First-principles data

short-circuited Rh/PbTiO3/Rh heterostructure (tetragonal P4mm film, all layers (001)-oriented), 17 cation planes thick, ending in TiO2, fcc Rh strained to fit the film, abrupt single-domain model, at the interface that the polarization points toward
functional: r²SCAN+rVV10
remark: not checked against measurements
areal number density of film O to electrode Rh contacts: 13.3 per nm²
shortest O(film)–Rh(electrode) distance: 2.12 angstrom
average O(film)–Rh(electrode) bond length: 2.12 angstrom
areal number density of film Ti to electrode Rh contacts: 26.6 per nm²
shortest Ti(film)–Rh(electrode) distance: 2.71 angstrom
average Ti(film)–Rh(electrode) bond length: 2.71 angstrom

metal–ferroelectric–metal stack (P4mm KNbO3 (001) film, RhAl (001) electrodes with Rh termination, short-circuited), 17 cation planes thick, ending in NbO2, CsCl-type RhAl strained to fit the film, abrupt single-domain model, at the interface that the polarization points away from
functional: r²SCAN+rVV10
remark: not checked against measurements; the electrode is strained by up to 5.6%
areal number density of film O to electrode Rh contacts: 12.7 per nm²
shortest O(film)–Rh(electrode) distance: 2.12 angstrom
average O(film)–Rh(electrode) bond length: 2.12 angstrom
areal number density of film Nb to electrode Rh contacts: 25.4 per nm²
shortest Nb(film)–Rh(electrode) distance: 2.95 angstrom
average Nb(film)–Rh(electrode) bond length: 2.95 angstrom

short-circuited Rh/KNbO3/Rh heterostructure (tetragonal P4mm film, all layers (001)-oriented), 17 cation planes thick, ending in KO, fcc Rh strained to fit the film, abrupt single-domain model, at the interface that the polarization points toward
functional: r²SCAN+rVV10
remark: not checked against measurements
areal number density of film O to electrode Rh contacts: 6.3 per nm²
shortest O(film)–Rh(electrode) distance: 2.19 angstrom
average O(film)–Rh(electrode) bond length: 2.19 angstrom
areal number density of film K to electrode Rh contacts: 31.7 per nm²
shortest K(film)–Rh(electrode) distance: 2.72 angstrom
average K(film)–Rh(electrode) bond length: 3.50 angstrom